crystal, space group, system, theory, remark, result, measured
non-crystalline SiO2 with 4.1 surface OH groups per square nanometer, -, "reaction O-[C3H9Si]* + HfCp2Me2 → O-Hf(C5H5)2Me* + [C3H9Si]Me (HfCp2Me2 = bis(cyclopentadienyl)dimethylhafnium) at a full inhibitor layer of (dimethylamino)trimethylsilane (bound by SiMe3(NMe2) + H* → SiC3H9* + C2H7N; 2.8 per nm²), surface cell area 1.45 nm², p = 10 Pa", transition-state theory on r2SCAN+rVV10, "not checked against measurements; a higher saddle may lie on the way; from a constrained structure, not a true saddle; one patch of a glass that a learned potential made; the slab has a lower form; with estimated vibrations", "log10(r_net / s⁻¹) per site at 150 °C, competing reactions neglected -31.5; log10(r_net / s⁻¹) per site at 250 °C, competing reactions neglected -25.8; log10(r_net / s⁻¹) per site at 350 °C, competing reactions neglected -22.0", -
zinc-blende SiGe, -, "pair made of B replacing Si and a vacancy on the Si sublattice, an ordered alloy, charge 0, spin 1/2, about Cs symmetry, nucleus: Ge with 4 Si at 2.40 to 2.41 Å, 4.0 Å from the atom with the most spin, mean of 2 alike", r2SCAN on HSE06 geometries, the isotropic part lacks core polarization, ⁷³Ge Fermi contact hyperfine interaction -10.3 MHz; ⁷³Ge axial hyperfine parameter b (defined by A∥ = a + 2b) -2.15 MHz, -
indium(III) phosphide, -, "B interstitial defect, dopant-favourable growth limit, μ_B − μ_B(elemental) = -0.28 eV", r2SCAN+rVV10 with HSE06 band edges, a lower state may be missing; not checked against measurements, formation energy (EF = Eg/2) 3.63 eV, -
a-GaZnO (Ga:Zn = 5:1), -, "Zn atom (bonded to 5 O; 2.54 Å from the defect) at interstitial H (charge +1; as a hydroxyl; nearest metals Ga at 2.5 Å, Ga at 2.5 Å, Zn at 2.5 Å, Zn at 2.5 Å and Ga at 2.6 Å)", r2SCAN, such values missed their lab check; a learned potential made the glass; includes a lasting rearrangement of the glass, QCC C_Q for Zn-67 18.9 MHz; quadrupole asymmetry parameter η 0.34, -
clean ruthenium (0001) surface, -, "reaction Et* → CH2=CH2* + H* (ligand's decomposition on a metal; following C2H6 → Et* + H), in-plane supercell area 1.01 nm²", r2SCAN+rVV10, not checked against measurements, "reaction energy ΔE -0.28 eV; E_rxn to the product, at the best site located -0.50 eV", -
"reactant-side complex (gas-phase protolysis, ZrF4 + HCOOH → Zr(HCOO)F3 + HF)", -, S = 0, ωB97X-D3(BJ), -, S − S(separated reactants) at 298 K and 1 bar -152.1 J/(mol K); sum of Hirshfeld atomic charges Σq over the fragment from reactant 1 -0.17 e, -
amorphous In-Ga-Zn oxide (In:Ga:Zn = 5:1:3), -, "O atom (neighbours Ga at 1.87 Å (which has 4 O), Zn at 1.88 Å (3 O), Zn at 1.91 Å (4 O); 2.86 Å from the defect) at an O vacancy (charge +2; the missing O was bonded to 2 In and 2 Zn; nearest metals In at 2.4 Å, Zn at 2.5 Å, Zn at 2.5 Å, In at 2.7 Å and Zn at 3.0 Å), 1 eV broadening, energy scale calibrated to ZnO's measured peak", r2SCAN with half a core hole, such values missed their lab check; a learned potential made the glass, "O K-edge onset energy (σ = 0.25 Mb) 531.81 eV; O K-edge XAS intensity-weighted average energy (IWAE, 528–548 eV) 538.99 eV; O K-edge XANES peak energy (peak 1 of 4) 535.5 eV; O K-edge absorption peak energy (2nd of 4 peaks) 538.1 eV; energy of the 3rd of 4 peaks in the O K-edge XAS spectrum 540.1 eV; O K-edge XANES peak energy (peak 4 of 4) 544.7 eV", -
Cl loss from SiCl3CH3* to give SiCl2CH3* and Cl* on the Si-terminated (210) facet of HfSi (axis convention b < c < a), -, -, rev-vdW-DF2, not checked against measurements, reaction energy with each species adsorbed separately -1.87 eV, -
isolated system of one neutral aluminum atom and one neutral iodine atom, -, "lowest electronic state found, unrestricted calculation", scalar-relativistic r2SCAN, -, excess of α over β electrons at an interatomic distance of 0.25 Å 0.00; excess of α over β electrons at an interatomic distance of 0.3 Å 0.00; excess of α over β electrons at an interatomic distance of 0.35 Å 0.00; excess of α over β electrons at an interatomic distance of 0.4 Å 2; excess of α over β electrons at an interatomic distance of 0.45 Å 4; excess of α over β electrons at an interatomic distance of 0.5 Å 2, -
wurtzite GaN doped with 25% Dy on the cation sites, -, "zero stress, one Ga36Dy12N48 special quasirandom structure (SQS), single-domain", r2SCAN, not checked against measurements, "piezoelectric modulus e33 1.44 C/m2; piezoelectric modulus e31 -0.57 C/m2; piezoelectric modulus e15 -0.31 C/m2; e31,eff of a substrate-clamped thin film -1.22 C/m2", -
ZnEt2 adsorbed on bare α-MoO3(010), -, "coverage 0.77 per nm², reacted: split into Zn (on O) and C4H10 (unbound), 2 Zn-C bonds opened and 1 C-C bond formed", rev-vdW-DF2//r2SCAN+rVV10, "not checked against measurements; electrons probably enter the slab's conduction band, so it's sensitive to the cell and method; other products may be lower", E_ads for reactive adsorption from the gas phase (negative if exothermic) -1.97 eV, -
vacant O site in amorphous In–Zn oxide (In:Zn = 1:5), -, "150-atom model no. 1, EF = E_CBM, chemical potential from ½O2", r2SCAN, a learned potential made the glass; not checked against measurements; corrected for the glass's own relaxation, "E_f + Em (lowest formation energy, long-range migration barrier), q = +2 2.72 eV", -
substitutional aluminum (Al_Zn) with additional hydrogen near the a-Al2O3/a-InGaZn4O7 heterointerface, -, "0.1 Å deep in a-InGaZn4O7, measured from interface 1", HSE06, one site in one model; the passivant doesn't stay bonded at the defect; its depth differs with its charge; not checked against measurements, "defect passivation energy, H2 molecule reference, mid-gap Fermi level of amorphous InGaZn4O7 (negative = energy released) -1.54 eV", -
LaOs4B4, P42/n, r2SCAN-relaxed structure, HSE06, -, vF (Fermi-surface average) 2.55 ×10⁵ m/s, -
γ-molybdenum monocarbide, -, -, r2SCAN, -, cell length a 2.911 Å; unit-cell edge length c 2.817 Å, "a = 2.898, c = 2.809 Å (γ, x-ray diffraction)"
H3O⁺-mediated hydrolysis of the Si–C bond of the SiC or SiCO model cluster Si(OH)3-CH2SiH3 in water, -, dissociative route in 1 M etchant with 3 extra explicit solvent waters, B3LYP-D4/C-PCM, "this method missed its lab check; probably too high, as the hydronium must stay beside the bond", Gibbs free energy at 25 °C of the upper point relative to the lower point (points taken from the ωB97M-V barrier) 160.0 kJ mol⁻¹, -